Within SCAN, B₄CO₄ (space group I4̄, tetragonal) is found to have a formation energy of -1.92 eV atom⁻¹.